Computed values

- Mn3IrSi in P213: DFT-HSE06 magnetic moment 2.39 μB/atom
- Fe4Ir in I4/m: DFT-HSE06 magnetic moment 2.48 μB/atom
- Fe2CoNi3 in Cmmm, (100) surface, 3.5 Å film: DFT-PBEsol magnetic moment 1.60 μB/atom
- SrFe2Se4 in I4/m: DFT-PBEsol magnetic moment 0.12 μB/atom
- CrAl3, (0001)-oriented film, ~9 Å thick: HSE12s magnetic moment 0.88 μB/atom
- (110) Nb2CrRu surface in P4/mmm, 6.6-Å-thick slab: DFT-PBEsol magnetic moment 0.27 μB/atom
- NbMnFeAl in F-43m: DFT-r2SCAN magnetic moment 1.10 μB/atom
- (101) Cr2CoB2 surface in P4/mbm, 5.2-Å-thick slab: r2SCAN+rVV10 magnetic moment 1.02 μB/atom
- RbMnSe2 in I-4m2: vdW-DF-cx magnetic moment 1.00 μB/atom
- (110) CoNiZn2 surface in Fm-3m, 4.0-Å-thick slab: DFT-r2SCAN magnetic moment 0.45 μB/atom
- (11-20) YIr2O6 surface in P-31m, 10.4-Å-thick slab: DFT (LDA) (remark: not the ground state; doubtful: the cells may differ in a second way, such as a distortion that only some of them made, so their differences needn't come from the stated change) magnetic moment 0.00 μB/atom
- full-Heusler TiCo2Ge: DFT-r2SCAN magnetic moment 0.50 μB/atom [experiment: saturation moment per atom 0.485 μB (L2_1)]